HSE06 (partly with r2SCAN force constants) + T-matrix run on BN [F-43m], interstitial Mg, charge +2 (remark: not checked against measurements; the defect's scattering is probably a little low; a charged defect's resonance can depend on the cell's size; from a small supercell, whose images affect the defect strongly) finished: first (lowest) phonon-scattering resonance frequency, from phase shifts, whether sharp or broad = 9.8 THz
HSE06 (partly with r2SCAN force constants) + T-matrix run on zincblende carborundum, Ta dopant on a C site, charge state +3, Ta relaxed off-center, resembling an interstitial–vacancy pair (remark: not checked against measurements; the defect's scattering is probably a little low; a charged defect's resonance can depend on the cell's size) finished: first (lowest) phonon-scattering resonance frequency, from phase shifts, whether sharp or broad = 3.5 THz
r2SCAN + T-matrix run on rhombohedral IGZO [R3m, rhombohedral], B dopant on an In site, q=+3, 1 unpaired electron, B off its site, ordered cell (remark: not checked against measurements; the defect's scattering is probably a little low; a charged defect's resonance can depend on the cell's size; leaves out scattering by the defect's spin or reorientation; the real, disordered material conducts heat much less well) finished: first (lowest) phonon-scattering resonance frequency, from phase shifts, whether sharp or broad = 2.1 THz
PBEsol (partly with r2SCAN force constants) + T-matrix run on β-Ga2O3 [C2/m], interstitial C, charge +4 (remark: not checked against measurements; the defect's scattering is probably a little low; a charged defect's resonance can depend on the cell's size; rough, as a distortion around the defect is nearly unstable) finished: first (lowest) phonon-scattering resonance frequency, from phase shifts, whether sharp or broad = 1.1 THz